1. intermetallic La3Au2Ag3 [#189], neutral point defect H_i, supercell size: 24 atoms: r²SCAN maximum host-atom displacement 0.124 Å